Simulation summary

Q: What does r2SCAN molecular dynamics give for the recoil ejection of SiCl from the surface of Si0.5Ge0.5(100)-(2×1), with one Cl on each dimer atom (kick along the outward normal to the group SiCl as a whole, which has 3 Si-Ge bonds to the surface and whose Si lies 2.03 Å below the highest atom, 1.22 nm² cell at 0 K, one trajectory after a recoil of 7.69 eV)?
A: The restoring force on the SiCl group at t = 125.2 fs is 0.45 eV/Å, the restoring force on the SiCl group at t = 150.55 fs is 0.33 eV/Å and the restoring force on the SiCl group at t = 179.85 fs is 0.19 eV/Å.

Q: What does ωB97M-V/SMD//B3LYP-D4 give for the aqueous cleavage of the Ge-Si bond of Ge(SiH3)2(OH)-SiH3 (a cluster model of SiGe) by OH⁻ (3 further explicit waters, etchant at 1 mol/L, direct path with no adduct) (remark: this method missed its lab check; the change with temperature is unreliable; ωB97M-V's barriers for Ge and SiGe are far above those from measured etch rates)?
A: The Gibbs energy of activation at 80 °C taken as the largest increase from the reactants or any preceding minimum is 97.6 kJ mol⁻¹ and the per-bond log10 TST rate (rate in s⁻¹) for 1 M etchant at T = 80 °C is -1.6.

Task: estimate the RPBE//rev-vdW-DF2 result for the reaction Al(CH3CH(CH2)CH3)3* → Al(CH3CH(CH2)CH3)2* + CH3CH(CH2)CH3* on Al-terminated Al3Ta(110) (remark: the reactant is unbound in this method, so this means little).
Answer: intrinsic activation energy of the surface step, from the adsorbed reactant 0.04 eV

Q: What does binary-encounter-Bethe (BEB) theory on Hartree-Fock orbitals with an ωB97M-V threshold give for gaseous ReH (name: rhenium monohydride) (remark: not checked against measurements; Hartree-Fock's electronic state may differ from DFT's)?
A: The Maxwellian electron-impact ionization rate coefficient at Te = 2 eV is 6.3e-16 m³/s, the Maxwellian electron-impact ionization rate coefficient at Te = 3 eV is 3.4e-15 m³/s, the Maxwellian electron-impact ionization rate coefficient at Te = 5 eV is 1.6e-14 m³/s and the Maxwellian electron-impact ionization rate coefficient at Te = 10 eV is 6e-14 m³/s.

Task: estimate the r2SCAN with HSE06 band edges result for an O substitutional on C in 4H-silicon carbide [P63mc] (on the 2b site with 4 Si neighbours at a mean 1.88 Å) (remark: such peaks were too low in GaN).
Answer: peak emission energy Eem for hole capture at charge +1 (if radiative) 1.64 eV

Q: What does r2SCAN+rVV10 give for one Al atom on free-standing monolayer h-BN with a single B vacancy (remark: this method missed its lab check)?
A: The maximum binding energy over all sites, relative to the free atom (positive = bound) is 11.13 eV, the penetration transition-state energy vs. free atom is -10.79 eV, the formation energy at the most stable site, referenced to bulk Al is -7.39 eV, the energy at the through-sheet saddle point with respect to bulk aluminum is -7.06 eV, the energy of the most strongly bound site measured from the adatom state on the pristine sheet is -10.83 eV and the energy at the through-sheet saddle point with respect to an adatom on the defect-free sheet is -10.49 eV.

Q: What does r²SCAN give for an excess oxygen atom in a-Mo2C (in one cell, at the most stable site, with nearby atoms Mo 2.06, Mo 2.08, Mo 2.16, Mo 2.21, Mo 2.37 Å away, without zero-point energy) (remark: not checked against measurements; a learned potential made the glass)?
A: The E_sol (most stable site, per atom, vs. triplet O2 gas) is -2.55 eV.

Task: estimate the HSE06 on r2SCAN+rVV10 geometries result for Nd-substituted GaN in the rocksalt structure (Nd cation-site fraction 4.17%) (stress-free, one quasi-random Ga46Nd2N48 cell) (remark: not checked against measurements; 4f levels left out).
Answer: valence band top measured from that of the wurtzite phase, using anion alignment 0.29 eV and shift of the conduction band minimum from its wurtzite-phase value, referenced to the anions -1.20 eV

Task: estimate the HSE06 (partly with r2SCAN force constants) + T-matrix and Boltzmann transport result for a Ge substitutional on Be in wurtzite beryllium oxide [P63mc] (neutral, averaged over directions) (remark: the same calculation in r2SCAN missed its lab check).
Answer: κ_lat(300 K) at a defect concentration of 1×10¹⁷ cm⁻³ 381 W m⁻¹ K⁻¹, lattice thermal conductivity at 300 K for a defect concentration of 1 × 10¹⁸ cm⁻³ 370 W m⁻¹ K⁻¹, κL at 300 K with 1 × 10¹⁹ defects/cm³ 301 W m⁻¹ K⁻¹, phonon thermal conductivity at 300 K and a defect density of 1 × 10²⁰ cm⁻³ 126 W m⁻¹ K⁻¹ and lattice thermal conductivity (LTC) with 1 × 10^21 defects/cm^3 at T = 300 K 26.9 W m⁻¹ K⁻¹

Task: estimate the HSE result for O interstitial in low-density amorphous InGaZnO4 (5.24 g/cm³) (mean over sites) (remark: a learned potential made the glass; not checked against measurements, and a related check on crystals missed).
Answer: E(0/2-) - E_VBM 1.46 eV

Task: estimate the r2SCAN+rVV10//rev-vdW-DF2 result for Co(CO)3(NO) adsorbed on Si-terminated CoSi2(111) precovered with 2.7 Co per nm² (1.12 nm² cell) (remark: the same calculation in rev-vdW-DF2 missed its lab check on clean surfaces; an adsorbed state may be short-lived; it may split as it lands).
Answer: adsorption energy (negative values indicate binding) -1.77 eV

Task: estimate the BEEF-vdW on rev-vdW-DF2 geometries result for an ordered monolayer of the phosphonic acid C6H6F9O3P (R-PO(OH)2 → RPO3H* + H*, R = 1H,1H,2H,2H-perfluorohexyl, H* on a surface anion) on bare Cu2O(111) (1.61 molecules per nm², 1 per cell) (remark: not checked against measurements; a non-stoichiometric surface may be more stable; protons moved, so the layer isn't quite the equation's product; includes a rearrangement of the surface).
Answer: average reaction energy per adsorbate (uncoated surface and gas as reference, negative = favourable) -2.36 eV

Q: What does PBE0-D3(BJ) give for the gas-phase reaction GeMe3(hmds) → GeMe3 + hmds (hmds: bis(trimethylsilyl)amido) (remark: not checked against measurements)?
A: The enthalpy of bond dissociation at 298 K is 366.2 kJ mol⁻¹ and the entropy of reaction at 298 K and 1 bar is 226 J/(mol K).

Q: What does r2SCAN+rVV10 give for AlN(0001), with three F for every four top Al atoms (remark: the slab has an unscreened polarization field; this level lies at the slab's back; a thin slab's edges, which may be those of its other face)?
A: The CBM vs. vacuum is -4.87 eV.

Q: What does DD-PBE0 give for substitutional Cl on the O site in amorphous In-Ga-O (In:Ga = 1:2) (at an O site originally bonded to Ga at 1.82 Å, In at 2.10 Å, In at 2.21 Å, Fermi level at the conduction band minimum, against ½Cl2 and ½O2) (remark: a learned potential made the glass; not checked against measurements; one site in one model; includes a lasting rearrangement of the glass)?
A: The energy required to form the defect in charge state -1 is 2.10 eV.

Q: What does HSE give for Ge on Al's site next to interstitial H in alpha-Al2O3 [R-3c] (charge +1, spin 1/2, about C1 symmetry, nucleus: Ge with 5 O at 1.82 to 2.14 Å, part of the defect and with the most spin) (remark: this charge is never the stable one; the isotropic part lacks core polarization)?
A: The ⁷³Ge A-tensor principal component with the smallest absolute value is -1405 MHz, the intermediate-magnitude principal value of the ⁷³Ge hyperfine tensor is -1406 MHz and the largest-magnitude principal value of the ⁷³Ge hyperfine tensor is -1428 MHz.